DFT results

At the PBEsol level, rhombohedral CoNiSi$_{4}$ (R$\bar{3}$m) shows a density of states within about 0.4 eV of the Fermi level of 0.203 states/eV per atom.
According to LDA, Hf4Ti3N7 (C2/m) (+1% uniaxial strain along [010]) has a density of states within about 0.4 eV of the Fermi level of 0.378 states/eV per atom.
According to PBEsol, hexagonal Nb$_{4}$InC$_{3}$ (P6$_{3}$/mmc) (uniaxially strained by +0.8% along [0001]) has a density of states within about 0.4 eV of the Fermi level of 0.271 states/eV per atom, an energy relative to the unstrained cell of 0.839 meV/atom and a uniaxial stress, positive in tension of 2.491 GPa.
At the PBEsol level, monoclinic ordered Ge$_{0.5}$Si$_{4.5}$C$_{2}$ (Cm) (ε$_{biax}$ = +1.5% in the (100) plane, all other strains zero) shows a density of states within about 0.4 eV of the Fermi level of 0.134 states/eV per atom, an energy relative to the unstrained cell of 6.343 meV/atom and a mean in-plane stress, positive in tension of 4.704 GPa.
At the PBE level, hessite (disilver telluride) ([010]–[100] shear strain: +3%) (remark: doubtful) shows a density of states within about 0.4 eV of the Fermi level of 0.080 states/eV per atom.
According to PBE, monoclinic Cd$_{3}$S$_{2}$Te (C2/m) ([010]–[100] shear strain: +2.25%) has a density of states within about 0.4 eV of the Fermi level of 0.140 states/eV per atom.
At the PBE level, hexagonal W$_{5}$Ge$_{3}$ (P6$_{3}$/mcm) shows a density of states within about 0.4 eV of the Fermi level of 0.683 states/eV per atom.
According to PW91, hexagonal Ti$_{6}$AlSiC$_{4}$ (P$\bar{6}$m2) has a density of states within about 0.4 eV of the Fermi level of 0.305 states/eV per atom.